DFT results

- Ca2OF2 (P-3m1, #164): r²SCAN bulk modulus 94 GPa
- Cs6HgTe4 (P63mc): r2SCAN+rVV10 bulk modulus 12 GPa